Crystal & Space group & Method & Remark & Energy of mixing from BaCaAg2As2 and BaCaAg2P2 in the P-3m1 structure [meV/atom] \\
\hline
ordered Ba$_{0.5}$Ca$_{0.5}$AgAs$_{0.5}$P$_{0.5}$ & C2/m & hybrid DFT (HSE06) & doubtful: it includes the strain energy of another functional's geometry & 1.894 \\